Task: estimate the r2SCAN + transition-state theory with r2SCAN vibrations result for the La adatom on Si-terminated ThSi2-type LaSi2(101) (top atoms shifted to the lowest form found in the cut's own cell) (remark: this method missed its lab check on pure metals' adatoms; its lowest form is La on Si's site plus Si adatom; a lower path may exist; uses lower magnetic states in which it wasn't relaxed; this form of the face wouldn't be stable in equilibrium).
Answer: log10 of the defect diffusivity perpendicular to [010] in cm²/s at 300 °C -12.1, log10 [δ_sD_s (cm³/s)] across [010], 100 °C, stoichiometric compound -41.0, log10 [δ_sD_s (cm³/s)] across [010], 300 °C, stoichiometric compound -30.1 and log10 [δ_sD_s (cm³/s)] across [010], 400 °C, stoichiometric compound -27.1

Q: What does RPBE + transition-state theory with r2SCAN vibrations give for the surface Mo vacancy on C11b MoSi2(101) with Si termination (unreconstructed surface, lowest-energy termination) (remark: the same calculation in r2SCAN missed its lab check on pure metals' adatoms; its lowest form is Si vacancy plus Si on Mo's site; a lower path may exist; may depend on the cell's size; may not be converged with the cell's size; uses lower magnetic states in which it wasn't relaxed; this ideal face wouldn't be stable in equilibrium)?
A: The log₁₀(D∥ / cm² s⁻¹) of the defect at 300 °C, parallel to [010] is -22.4, the lg(δD) for surface mass transport parallel to [010], δD in cm³/s, T = 100 °C, stoichiometric crystal is -48.9, the lg(δD) for surface mass transport parallel to [010], δD in cm³/s, T = 300 °C, stoichiometric crystal is -34.8 and the lg(δD) for surface mass transport parallel to [010], δD in cm³/s, T = 400 °C, stoichiometric crystal is -30.8.

Q: What does r2SCAN + transition-state theory with r2SCAN vibrations give for the tungsten adatom on the silicon-terminated (101) face of WSi2 in the C11b structure (unreconstructed surface, lowest-energy termination) (remark: this method missed its lab check on pure metals' adatoms; a lower path may exist; uses lower magnetic states in which it wasn't relaxed; this ideal face wouldn't be stable in equilibrium)?
A: The log10 of the defect diffusivity perpendicular to [010] in cm²/s at 300 °C is -18.7.